Relaxed structures from a DFT study of C on N's site next to C on N's site in AlN (P63mc)

They can include metastable forms and reference structures, such as a clean host or a free molecule. Learned potentials proposed many of the starting structures, and made any amorphous part.

A periodic cell (Al150C2N148, charge +2), relaxed in HSE06:
300
Lattice="15.5237 0 0 -7.7618 13.4439 0 0 0 14.9044" pbc="T T T"
Al 0 1.799 0.006
Al 3.109 1.797 0.004
Al 6.212 1.793 0.002
Al 9.313 1.793 0.001
Al 12.415 1.796 0.003
Al -1.553 4.482 0.001
Al 1.55 4.482 0.002
Al 4.657 4.479 0.004
Al 7.761 4.476 0.006
Al 10.867 4.478 0.003
Al -3.1 7.167 0.006
Al -0.001 7.169 0.002
Al 3.099 7.168 0.006
Al -1.547 9.861 0.004
Al 1.55 9.861 0.004
Al 7.763 9.86 0.015
Al -3.095 12.554 0.007
Al 0.001 12.55 0.002
Al 3.099 12.55 0.006
N -0.001 1.794 1.901
N 3.109 1.796 1.9
N 6.211 1.794 1.898
N 9.314 1.793 1.898
N 12.415 1.794 1.899
N -1.553 4.481 1.898
N 1.551 4.482 1.898
N 4.657 4.481 1.901
N 7.761 4.482 1.902
N 10.865 4.478 1.899
N -3.105 7.17 1.901
N -0.001 7.17 1.898
N 3.104 7.17 1.903
N 6.205 7.158 1.886
N 9.314 7.155 1.881
N -4.642 9.864 1.881
N -1.548 9.861 1.9
N 1.551 9.86 1.901
N 4.644 9.862 1.886
N 7.761 9.859 1.94
N 0.001 12.549 1.898
N 3.104 12.548 1.902
N -6.198 12.559 1.881
N -3.1 12.551 1.902
N 6.196 12.556 1.881
Al 6.171 8.941 2.435
Al 9.356 8.94 2.426
Al 7.762 11.7 2.426
Al 1.556 0.906 2.479
Al 4.661 0.899 2.484
Al 7.762 0.897 2.483
Al 10.864 0.898 2.484
Al 13.966 0.905 2.478
Al -0.002 3.588 2.483
Al 3.102 3.586 2.481
Al 6.209 3.583 2.484
Al 9.314 3.582 2.484
Al 12.419 3.586 2.481
Al -1.552 6.272 2.483
Al 1.548 6.272 2.483
Al 4.651 6.267 2.484
Al 7.761 6.27 2.48
Al 10.871 6.266 2.478
Al -3.095 8.962 2.479
Al -0.001 8.961 2.481
Al 3.095 8.962 2.484
Al -4.651 11.655 2.473
Al -1.549 11.654 2.484
Al 1.55 11.653 2.484
Al 4.652 11.653 2.48
N 6.18 8.946 4.335
N 9.351 8.943 4.321
N 7.762 11.694 4.321
N 1.554 0.901 4.381
N 4.658 0.896 4.382
N 7.762 0.897 4.38
N 10.865 0.894 4.383
N 13.968 0.899 4.381
N -0.002 3.585 4.382
N 3.102 3.586 4.378
N 6.21 3.586 4.383
N 9.311 3.586 4.383
N 12.418 3.585 4.379
N -1.554 6.273 4.382
N 1.549 6.272 4.382
N 4.655 6.273 4.389
N 7.757 6.283 4.392
N 10.867 6.27 4.381
N -3.101 8.962 4.381
N -0.001 8.96 4.378
N 3.102 8.962 4.389
N -4.661 11.65 4.381
N 4.662 11.644 4.392
N -1.552 11.653 4.382
N 1.553 11.653 4.383
Al 7.772 9.865 4.583
Al 9.322 7.165 4.949
Al -4.648 9.858 4.947
Al -6.206 12.557 4.947
Al 6.209 12.557 4.949
Al -0.001 1.796 4.96
Al 3.109 1.796 4.958
Al 6.212 1.791 4.964
Al 9.312 1.792 4.964
Al 12.413 1.797 4.959
Al -1.555 4.481 4.964
Al 1.549 4.479 4.963
Al 4.654 4.472 4.957
Al 7.76 4.479 4.965
Al 10.867 4.475 4.959
Al -3.103 7.168 4.96
Al -0.004 7.169 4.963
Al 3.095 7.165 4.961
Al 6.2 7.169 4.959
Al -1.548 9.862 4.958
Al 1.542 9.862 4.957
Al 4.651 9.852 4.959
Al -3.102 12.55 4.963
Al 3.101 12.549 4.965
Al -0.001 12.551 4.964
C 7.751 9.854 6.549
N -0.002 1.789 6.867
N 3.114 1.795 6.857
N 6.212 1.791 6.864
N 9.311 1.791 6.864
N 12.406 1.799 6.859
N -1.556 4.48 6.863
N 1.549 4.477 6.863
N 4.651 4.458 6.857
N 7.759 4.486 6.869
N 10.865 4.468 6.859
N 6.178 7.141 6.888
N -3.109 7.171 6.867
N -0.006 7.171 6.863
N 3.095 7.165 6.868
N 9.324 7.151 6.866
N 4.616 9.847 6.888
N -4.641 9.859 6.864
N -1.546 9.867 6.857
N 1.528 9.866 6.857
N -3.107 12.547 6.866
N 3.107 12.544 6.869
N -6.201 12.562 6.864
N 0 12.552 6.864
N 6.197 12.567 6.866
Al 1.572 0.935 7.449
Al 4.663 0.899 7.449
Al 7.762 0.897 7.45
Al 10.86 0.899 7.448
Al -0.005 3.589 7.45
Al 3.097 3.578 7.447
Al 6.209 3.576 7.448
Al 9.313 3.579 7.448
Al 12.417 3.585 7.449
Al 4.614 6.217 7.443
Al -1.552 6.269 7.45
Al 1.535 6.264 7.449
Al -3.062 8.962 7.449
Al -0.01 8.961 7.447
Al 3.033 8.954 7.443
Al -1.548 11.657 7.449
Al 1.544 11.656 7.448
Al 13.948 0.936 7.45
Al 10.889 6.234 7.45
Al 7.761 6.263 7.455
Al -4.645 11.659 7.463
Al 4.647 11.657 7.455
Al 9.553 8.824 7.571
Al 7.76 11.928 7.571
Al 5.888 8.778 7.66
C 7.638 9.788 7.78
N 1.563 0.916 9.346
N 4.66 0.901 9.347
N 7.764 0.898 9.348
N 10.869 0.894 9.347
N 13.964 0.904 9.348
N -0.004 3.585 9.346
N 3.1 3.587 9.345
N 6.208 3.59 9.347
N 9.313 3.589 9.347
N 12.417 3.585 9.346
N -1.555 6.271 9.346
N 1.542 6.268 9.346
N 4.634 6.259 9.344
N 10.869 6.265 9.348
N -3.083 8.963 9.346
N -0.001 8.958 9.345
N 3.079 8.951 9.344
N 1.556 11.648 9.347
N -1.547 11.652 9.347
N 7.756 6.301 9.356
N 9.418 8.925 9.429
N 4.677 11.634 9.356
N -4.654 11.654 9.363
N 7.781 11.761 9.429
Al -0.001 1.801 9.939
Al 3.116 1.804 9.942
Al 6.214 1.793 9.937
Al 9.313 1.793 9.937
Al 12.412 1.802 9.941
Al -1.555 4.481 9.937
Al 1.545 4.478 9.938
Al 4.648 4.458 9.943
Al 7.761 4.47 9.938
Al 10.87 4.472 9.941
Al -3.098 7.166 9.939
Al -0.007 7.167 9.938
Al 3.079 7.156 9.942
Al -1.537 9.863 9.942
Al 1.527 9.863 9.943
Al 7.902 9.94 9.877
Al -3.087 12.559 9.94
Al 0.002 12.553 9.937
Al 3.094 12.554 9.938
Al 6.175 7.085 9.975
Al 9.335 7.132 9.99
Al -4.582 9.877 9.991
Al 4.566 9.872 9.975
Al -6.156 12.605 9.991
Al 6.186 12.586 9.99
N 0 1.792 11.834
N 3.108 1.796 11.835
N 6.212 1.796 11.832
N 9.315 1.794 11.832
N 12.417 1.793 11.835
N -1.554 4.481 11.833
N 1.552 4.48 11.833
N 4.657 4.483 11.834
N 7.76 4.484 11.829
N 10.866 4.481 11.835
N -3.106 7.172 11.834
N -0.002 7.171 11.833
N 3.1 7.168 11.832
N 6.202 7.176 11.834
N -1.548 9.861 11.835
N 1.554 9.859 11.834
N 4.658 9.851 11.834
N 7.755 9.856 11.764
N 0.004 12.549 11.832
N 3.106 12.545 11.829
N -3.097 12.553 11.834
N 9.315 7.161 11.863
N -4.643 9.868 11.866
N -6.196 12.556 11.866
N 6.201 12.554 11.863
Al 1.556 0.914 12.437
Al 4.662 0.901 12.425
Al 7.763 0.898 12.422
Al 10.865 0.899 12.423
Al 13.97 0.912 12.435
Al -0.002 3.588 12.423
Al 3.102 3.587 12.427
Al 6.209 3.583 12.425
Al 9.315 3.584 12.423
Al 12.419 3.586 12.425
Al -1.552 6.272 12.423
Al 1.544 6.269 12.425
Al 4.639 6.267 12.432
Al 7.764 6.263 12.434
Al 10.879 6.265 12.435
Al -3.088 8.958 12.437
Al 0 8.96 12.427
Al 3.089 8.951 12.432
Al 6.215 8.967 12.42
Al 9.321 8.961 12.419
Al -4.638 11.663 12.444
Al -1.546 11.654 12.425
Al 1.55 11.653 12.425
Al 4.648 11.659 12.434
Al 7.763 11.659 12.419
N 1.553 0.906 14.324
N 4.659 0.899 14.32
N 7.762 0.897 14.317
N 10.866 0.895 14.318
N 13.971 0.902 14.323
N -0.001 3.587 14.318
N 3.105 3.588 14.32
N 6.209 3.587 14.319
N 9.313 3.586 14.318
N 12.418 3.585 14.319
N -1.552 6.273 14.318
N 1.552 6.274 14.319
N 4.653 6.275 14.318
N 7.756 6.271 14.317
N 10.871 6.272 14.323
N -3.097 8.959 14.324
N 0.002 8.962 14.32
N 3.103 8.96 14.318
N 6.215 8.967 14.316
N 9.308 8.968 14.319
N 4.651 11.649 14.317
N 7.763 11.644 14.319
N -4.648 11.657 14.326
N -1.55 11.652 14.32
N 1.553 11.651 14.319
Al 6.206 7.162 14.898
Al 9.315 7.16 14.891
Al -4.645 9.864 14.892
Al 4.648 9.861 14.898
Al -6.2 12.557 14.892
Al 6.201 12.554 14.891

A periodic cell (Al150C2N148), relaxed in HSE06:
300
Lattice="15.5237 0 0 -7.7618 13.4439 0 0 0 14.9044" pbc="T T T"
Al 0.001 1.797 0.008
Al 3.107 1.796 0.005
Al 6.211 1.794 -0.001
Al 12.42 1.794 0.002
Al -1.55 4.483 0.001
Al 10.868 4.482 0.002
Al -3.101 7.17 0.008
Al 9.316 7.174 0
Al -4.656 9.858 0.016
Al -1.549 9.86 0.005
Al -6.21 12.55 0.016
Al -3.102 12.55 0.013
Al 0.001 12.549 -0.001
Al 6.214 12.548 -0.001
N -0.004 1.79 1.905
N 3.098 1.785 1.902
N 6.204 1.788 1.896
N 9.31 1.79 1.894
N 12.416 1.791 1.899
N -1.555 4.48 1.899
N 1.547 4.478 1.891
N 4.651 4.471 1.879
N 7.758 4.476 1.888
N 10.863 4.481 1.899
N -3.109 7.169 1.905
N -0.006 7.168 1.891
N 3.095 7.165 1.868
N 6.201 7.164 1.892
N 9.309 7.173 1.903
N -4.674 9.853 1.919
N -1.563 9.858 1.902
N 1.54 9.859 1.879
N 4.647 9.856 1.892
N 7.746 9.85 1.906
N -6.224 12.537 1.919
N -3.114 12.543 1.91
N -0.007 12.546 1.896
N 3.098 12.548 1.888
N 6.209 12.542 1.903
Al 1.544 0.889 2.494
Al 4.652 0.892 2.488
Al 7.758 0.894 2.481
Al 10.862 0.896 2.479
Al 13.967 0.893 2.488
Al -0.005 3.582 2.485
Al 3.097 3.578 2.476
Al 6.204 3.581 2.474
Al 9.311 3.582 2.479
Al 12.416 3.584 2.484
Al -1.557 6.272 2.485
Al 1.544 6.27 2.471
Al 4.639 6.261 2.454
Al 7.762 6.266 2.471
Al 10.862 6.273 2.488
Al -3.116 8.96 2.494
Al -0.01 8.96 2.476
Al 3.084 8.954 2.454
Al 6.193 8.953 2.478
Al 9.295 8.961 2.507
Al -4.667 11.646 2.502
Al -1.559 11.65 2.488
Al 1.546 11.65 2.474
Al 7.75 11.636 2.507
Al 4.649 11.656 2.471
N 4.619 6.244 4.343
N 3.059 8.945 4.343
N 1.537 0.877 4.392
N 4.647 0.888 4.385
N 7.755 0.893 4.378
N 10.859 0.897 4.376
N 13.965 0.889 4.385
N -0.009 3.578 4.382
N 3.088 3.568 4.373
N 6.2 3.577 4.372
N 9.311 3.579 4.376
N 12.414 3.583 4.38
N -1.564 6.27 4.382
N 1.534 6.264 4.37
N 7.761 6.258 4.366
N 10.857 6.273 4.385
N 6.155 8.932 4.391
N -3.13 8.96 4.392
N -0.024 8.957 4.373
N 9.266 8.963 4.43
N -4.675 11.641 4.402
N -1.565 11.648 4.385
N 1.54 11.648 4.372
N 7.738 11.61 4.43
N 4.643 11.66 4.366
Al 6.18 7.105 4.907
Al 3.084 7.159 4.945
Al 4.586 9.867 4.907
Al -0.009 1.787 4.975
Al 3.092 1.778 4.969
Al 6.201 1.784 4.965
Al 9.308 1.789 4.965
Al 12.412 1.791 4.967
Al -1.559 4.478 4.969
Al 1.542 4.473 4.963
Al 4.639 4.458 4.953
Al 7.756 4.466 4.961
Al 10.861 4.477 4.967
Al -3.115 7.166 4.975
Al -0.012 7.166 4.963
Al 9.304 7.158 4.988
Al 7.686 9.815 5.012
Al -4.682 9.852 4.999
Al -1.572 9.855 4.969
Al 1.523 9.856 4.953
Al -6.228 12.531 4.999
Al -3.119 12.54 4.978
Al -0.012 12.545 4.965
Al 6.193 12.546 4.988
Al 3.088 12.551 4.961
N 6.158 7.052 6.782
N 3.09 7.162 6.847
N 4.529 9.874 6.782
N -0.005 1.794 6.873
N 3.097 1.782 6.865
N 6.203 1.783 6.862
N 9.308 1.789 6.861
N 12.41 1.799 6.864
N 4.639 4.443 6.85
N -1.555 4.48 6.867
N 1.547 4.477 6.862
N 7.759 4.464 6.855
N 10.867 4.471 6.864
N 9.328 7.138 6.879
N -3.106 7.166 6.873
N -0.007 7.169 6.862
N -4.666 9.847 6.892
N -1.566 9.858 6.866
N 1.51 9.863 6.85
N -6.225 12.547 6.892
N -3.119 12.54 6.876
N -0.012 12.548 6.862
N 3.088 12.555 6.855
N 6.188 12.576 6.879
Al 5.981 8.831 7.231
C 7.653 9.796 7.197
Al 7.758 0.894 7.449
Al 10.861 0.899 7.45
Al 6.206 3.574 7.443
Al 9.314 3.579 7.45
Al 4.621 6.221 7.43
Al 1.541 6.268 7.446
Al 7.76 6.26 7.432
Al 3.04 8.958 7.43
Al 1.541 11.654 7.443
Al 4.644 11.658 7.432
Al 1.548 0.899 7.464
Al 4.651 0.89 7.454
Al 13.958 0.915 7.463
Al -0.004 3.586 7.455
Al 3.093 3.569 7.45
Al 12.418 3.585 7.454
Al -1.554 6.271 7.455
Al 10.875 6.254 7.463
Al -3.105 8.959 7.464
Al -0.021 8.961 7.45
Al -4.673 11.643 7.477
Al -1.561 11.65 7.454
Al 9.351 8.904 7.554
Al 7.73 11.713 7.554
C 6.367 9.054 9.139
N 7.765 0.899 9.348
N 10.867 0.911 9.348
N 3.115 3.598 9.348
N 6.217 3.585 9.342
N 9.327 3.579 9.348
N 7.813 6.241 9.327
N 1.569 6.284 9.343
N 4.68 6.279 9.325
N 0.016 8.966 9.348
N 3.121 8.98 9.325
N 1.556 11.659 9.342
N 4.654 11.713 9.327
N 1.572 0.929 9.361
N 4.663 0.903 9.353
N 13.976 0.923 9.359
N 0.009 3.597 9.353
N 12.427 3.59 9.352
N -1.538 6.276 9.353
N 10.891 6.265 9.359
N 9.423 8.949 9.437
N -3.067 8.964 9.361
N -4.641 11.661 9.376
N -1.544 11.654 9.353
N 7.804 11.753 9.437
Al 6.284 7.163 9.848
Al 4.687 9.927 9.848
Al 0.009 1.806 9.945
Al 3.12 1.812 9.944
Al 6.215 1.796 9.934
Al 9.317 1.795 9.936
Al 12.42 1.803 9.941
Al -1.545 4.486 9.939
Al 1.562 4.491 9.934
Al 4.671 4.489 9.928
Al 7.777 4.469 9.929
Al 10.876 4.478 9.941
Al -3.089 7.172 9.945
Al 0.013 7.174 9.934
Al 3.13 7.185 9.916
Al -1.528 9.863 9.944
Al 1.566 9.868 9.928
Al 7.885 9.931 9.942
Al -3.09 12.557 9.946
Al 0.005 12.552 9.934
Al 3.101 12.568 9.929
Al 9.345 7.159 9.959
Al -4.593 9.871 9.978
Al -6.167 12.598 9.978
Al 6.215 12.581 9.959
N 0.009 1.8 11.844
N 3.117 1.806 11.841
N 6.216 1.798 11.833
N 9.318 1.795 11.835
N 12.423 1.799 11.839
N -1.546 4.485 11.837
N 1.561 4.489 11.831
N 4.669 4.493 11.825
N 7.769 4.486 11.829
N 10.874 4.482 11.839
N -3.094 7.175 11.844
N 0.01 7.175 11.831
N 3.119 7.179 11.814
N 6.232 7.195 11.772
N -1.535 9.864 11.841
N 1.568 9.864 11.825
N 4.69 9.866 11.772
N 7.803 9.883 11.847
N -3.09 12.557 11.845
N 0.008 12.552 11.833
N 3.111 12.552 11.829
N 9.329 7.167 11.852
N -4.623 9.874 11.87
N -6.18 12.571 11.87
N 6.214 12.563 11.852
Al 1.565 0.914 12.44
Al 4.666 0.904 12.426
Al 7.767 0.9 12.419
Al 10.872 0.9 12.42
Al 13.977 0.908 12.43
Al 0.008 3.593 12.422
Al 3.115 3.598 12.417
Al 6.217 3.59 12.413
Al 9.32 3.588 12.42
Al 12.425 3.589 12.424
Al -1.542 6.277 12.422
Al 1.565 6.282 12.408
Al 4.679 6.292 12.387
Al 7.77 6.282 12.407
Al 10.879 6.273 12.43
Al -3.084 8.965 12.44
Al 0.016 8.966 12.417
Al 3.131 8.973 12.387
Al 6.241 8.981 12.386
Al 9.34 8.969 12.424
Al -4.638 11.663 12.448
Al -1.542 11.656 12.426
Al 1.56 11.657 12.413
Al 4.668 11.655 12.407
Al 7.78 11.671 12.424
N 1.555 0.901 14.335
N 4.659 0.898 14.324
N 7.763 0.897 14.317
N 10.869 0.898 14.317
N 13.974 0.9 14.327
N 0.002 3.588 14.32
N 3.107 3.588 14.314
N 6.212 3.585 14.31
N 9.317 3.587 14.317
N 12.421 3.587 14.322
N -1.549 6.275 14.32
N 1.556 6.276 14.305
N 4.668 6.28 14.292
N 7.761 6.278 14.31
N 10.871 6.274 14.327
N -3.1 8.963 14.335
N 0.003 8.964 14.314
N 3.115 8.969 14.292
N 6.214 8.966 14.297
N 9.32 8.965 14.327
N 4.66 11.649 14.31
N -4.653 11.654 14.344
N -1.551 11.653 14.324
N 1.553 11.655 14.31
N 7.766 11.656 14.327
Al 9.315 1.793 14.901
Al 1.555 4.485 14.898
Al 4.661 4.484 14.887
Al 7.762 4.483 14.895
Al 0.004 7.171 14.898
Al 3.109 7.173 14.875
Al 6.212 7.176 14.893
Al 1.556 9.861 14.887
Al 4.663 9.859 14.893
Al 7.765 9.861 14.901
Al 3.106 12.548 14.895

A periodic cell (Al150C2N148, charge -1, net moment 1 μB), relaxed in HSE06:
300
Lattice="15.5237 0 0 -7.7618 13.4439 0 0 0 14.9044" pbc="T T T"
Al 0.001 1.797 0.005
Al 3.106 1.809 0.014
Al 6.206 1.809 0.014
Al 9.311 1.797 0.005
Al 12.418 1.795 0.003
Al -1.552 4.483 0.003
Al 1.557 4.484 0.011
Al 4.656 4.523 0.01
Al 7.755 4.484 0.011
Al 10.864 4.483 0.003
Al -3.106 7.172 0.002
Al 0.001 7.172 0
Al 9.312 7.172 0
Al -4.658 9.862 0.002
Al -1.553 9.862 0.002
Al -6.209 12.555 0.002
Al -3.106 12.557 0.007
Al -0.003 12.555 0.002
Al 3.103 12.551 0.001
Al 6.209 12.551 0.001
N -0.008 1.79 1.903
N 3.085 1.773 1.906
N 6.228 1.773 1.906
N 9.32 1.79 1.903
N 12.418 1.792 1.901
N -1.562 4.482 1.899
N 1.517 4.478 1.905
N 7.796 4.478 1.904
N 10.875 4.482 1.899
N -3.106 7.173 1.897
N -0.007 7.174 1.894
N 3.066 7.226 1.854
N 6.246 7.226 1.854
N 9.32 7.174 1.894
N -4.655 9.862 1.898
N -1.556 9.862 1.898
N 1.541 9.875 1.892
N 4.656 9.868 1.893
N 7.772 9.875 1.892
N -6.212 12.545 1.898
N 0.001 12.545 1.898
N 3.104 12.549 1.899
N 6.208 12.549 1.899
N -3.106 12.551 1.904
C 4.656 4.487 1.972
Al 4.656 6.371 2.426
Al 1.545 0.89 2.491
Al 4.656 0.91 2.491
Al 7.767 0.889 2.491
Al 10.868 0.895 2.488
Al 13.969 0.895 2.488
Al -0.014 3.585 2.492
Al 3.072 3.574 2.529
Al 6.24 3.574 2.529
Al 9.326 3.585 2.492
Al 12.418 3.585 2.488
Al -1.553 6.275 2.484
Al 1.558 6.273 2.478
Al 7.755 6.273 2.478
Al 10.866 6.275 2.484
Al -3.106 8.964 2.484
Al -0.002 8.964 2.481
Al 3.092 8.982 2.481
Al 6.22 8.982 2.481
Al 9.314 8.964 2.481
Al -4.657 11.655 2.485
Al -1.554 11.655 2.485
Al 1.549 11.655 2.486
Al 4.656 11.653 2.486
Al 7.763 11.655 2.486
N 1.539 0.876 4.389
N 4.656 0.885 4.393
N 7.774 0.876 4.39
N 10.869 0.891 4.386
N 13.967 0.891 4.386
N 3.058 3.528 4.43
N 6.254 3.528 4.43
N -0.015 3.577 4.391
N 9.327 3.577 4.391
N 12.418 3.58 4.386
C 4.656 6.249 4.384
N -1.565 6.271 4.382
N 1.505 6.268 4.375
N 7.807 6.268 4.375
N 10.877 6.271 4.382
N -3.106 8.962 4.383
N -0.008 8.964 4.382
N 3.083 8.981 4.378
N 6.23 8.981 4.378
N 9.321 8.964 4.382
N -4.658 11.648 4.385
N -1.553 11.648 4.385
N 4.656 11.646 4.383
N 1.55 11.652 4.384
N 7.762 11.652 4.384
Al 4.656 4.423 4.95
Al 3.063 7.163 4.944
Al 6.25 7.163 4.944
Al -0.003 1.787 4.972
Al 3.092 1.763 4.987
Al 6.221 1.763 4.987
Al 9.315 1.787 4.972
Al 12.418 1.789 4.971
Al -1.556 4.479 4.971
Al 1.546 4.477 4.975
Al 7.767 4.477 4.975
Al 10.869 4.479 4.971
Al -3.106 7.169 4.97
Al -0.017 7.169 4.966
Al 9.329 7.169 4.966
Al 4.656 9.841 4.96
Al -4.656 9.858 4.969
Al -1.555 9.858 4.969
Al 1.544 9.862 4.969
Al 7.768 9.862 4.969
Al -6.213 12.539 4.974
Al -3.106 12.542 4.971
Al 0.002 12.539 4.974
Al 3.105 12.542 4.969
Al 6.208 12.542 4.969
N -0.003 1.787 6.872
N 3.099 1.768 6.885
N 6.213 1.768 6.885
N 9.315 1.787 6.872
N 12.418 1.79 6.87
N 4.656 4.441 6.882
N -1.557 4.48 6.87
N 1.543 4.479 6.876
N 7.769 4.479 6.876
N 10.869 4.48 6.87
N -3.106 7.17 6.869
N -0.009 7.17 6.867
N 3.086 7.173 6.865
N 6.226 7.173 6.865
N 9.322 7.17 6.867
N -4.656 9.857 6.868
N -1.555 9.857 6.868
N 1.547 9.859 6.868
N 4.656 9.855 6.862
N 7.766 9.859 6.868
N -6.211 12.54 6.872
N -3.106 12.538 6.871
N 0 12.54 6.872
N 3.104 12.544 6.868
N 6.209 12.544 6.868
Al 3.101 3.572 7.446
Al 6.211 3.572 7.446
Al 1.547 6.271 7.449
Al 4.656 6.257 7.392
Al 7.766 6.271 7.449
Al 3.102 8.957 7.443
Al 6.21 8.957 7.443
Al 4.656 11.645 7.447
Al 1.547 0.887 7.461
Al 4.656 0.886 7.462
Al 7.765 0.887 7.461
Al 10.867 0.892 7.454
Al 13.97 0.892 7.454
Al -0.003 3.582 7.454
Al 9.316 3.582 7.454
Al 12.418 3.583 7.455
Al -1.555 6.272 7.454
Al 10.868 6.272 7.454
Al -3.106 8.961 7.454
Al -0.002 8.96 7.452
Al 9.315 8.96 7.451
Al -4.658 11.647 7.456
Al -1.553 11.647 7.456
Al 1.552 11.647 7.454
Al 7.76 11.647 7.454
N 3.098 3.579 9.349
N 6.215 3.579 9.349
N 1.546 6.272 9.348
N 4.656 6.273 9.319
N 7.766 6.272 9.348
N -0.003 8.962 9.35
N 3.103 8.966 9.343
N 6.21 8.966 9.343
N 9.316 8.962 9.35
N 4.656 11.652 9.346
N 1.548 0.892 9.357
N 4.656 0.891 9.359
N 7.765 0.892 9.357
N 10.867 0.895 9.352
N 13.969 0.895 9.352
N -0.005 3.582 9.352
N 9.318 3.582 9.352
N 12.418 3.583 9.354
N -1.555 6.273 9.352
N 10.868 6.272 9.352
N -3.106 8.962 9.353
N -4.658 11.65 9.355
N -1.553 11.65 9.355
N 1.552 11.652 9.352
N 7.761 11.652 9.352
Al -0.002 1.792 9.94
Al 3.103 1.792 9.938
Al 6.209 1.792 9.938
Al 9.315 1.792 9.94
Al 12.418 1.791 9.939
Al -1.553 4.48 9.939
Al 1.551 4.479 9.931
Al 4.656 4.482 9.913
Al 7.762 4.479 9.931
Al 10.866 4.48 9.939
Al -3.106 7.169 9.938
Al -0.001 7.169 9.935
Al 3.107 7.167 9.914
Al 6.205 7.167 9.914
Al 9.314 7.169 9.935
Al -4.658 9.858 9.939
Al -1.553 9.858 9.939
Al 1.551 9.858 9.932
Al 4.656 9.858 9.926
Al 7.761 9.858 9.932
Al -6.211 12.546 9.941
Al -3.106 12.547 9.943
Al 0 12.546 9.941
Al 3.105 12.547 9.936
Al 6.208 12.547 9.936
N -0.001 1.794 11.837
N 3.104 1.794 11.834
N 6.208 1.794 11.834
N 9.314 1.794 11.837
N 12.418 1.793 11.836
N -1.554 4.482 11.836
N 1.55 4.482 11.827
N 4.656 4.487 11.816
N 7.763 4.482 11.827
N 10.866 4.482 11.836
N -3.106 7.172 11.835
N -0.003 7.173 11.832
N 3.1 7.175 11.814
N 6.212 7.175 11.814
N 9.316 7.173 11.832
N -4.657 9.861 11.836
N -1.554 9.861 11.836
N 1.548 9.864 11.828
N 4.656 9.865 11.821
N 7.765 9.864 11.828
N -6.209 12.55 11.837
N -3.106 12.55 11.84
N -0.002 12.55 11.837
N 3.104 12.55 11.833
N 6.209 12.55 11.833
Al 1.554 0.901 12.425
Al 4.656 0.903 12.427
Al 7.758 0.901 12.425
Al 10.865 0.898 12.423
Al 13.971 0.898 12.423
Al 0.002 3.588 12.423
Al 3.107 3.592 12.416
Al 6.205 3.592 12.416
Al 9.31 3.588 12.423
Al 12.418 3.586 12.423
Al -1.553 6.275 12.422
Al 1.553 6.274 12.411
Al 4.656 6.282 12.398
Al 7.76 6.274 12.411
Al 10.865 6.275 12.422
Al -3.106 8.964 12.422
Al -0.001 8.964 12.419
Al 3.104 8.967 12.405
Al 6.209 8.967 12.405
Al 9.313 8.964 12.419
Al -4.657 11.654 12.425
Al -1.554 11.654 12.425
Al 1.551 11.654 12.42
Al 4.656 11.653 12.418
Al 7.762 11.654 12.42
N 1.553 0.903 14.32
N 4.656 0.904 14.324
N 7.759 0.903 14.32
N 10.865 0.9 14.32
N 13.971 0.9 14.32
N -0.001 3.588 14.319
N 3.105 3.595 14.308
N 6.208 3.595 14.308
N 9.313 3.588 14.319
N 12.418 3.586 14.319
N -1.554 6.275 14.318
N 1.548 6.275 14.306
N 4.656 6.309 14.282
N 7.765 6.275 14.306
N 10.867 6.275 14.318
N -3.106 8.965 14.319
N -0.002 8.966 14.315
N 3.101 8.982 14.297
N 6.212 8.982 14.297
N 9.315 8.966 14.315
N -4.657 11.656 14.321
N -1.555 11.656 14.321
N 1.549 11.659 14.315
N 4.656 11.659 14.315
N 7.763 11.659 14.315
Al 3.097 7.188 14.881
Al 6.216 7.188 14.881
Al 1.55 9.866 14.9
Al 4.656 9.863 14.897
Al 7.762 9.866 14.9
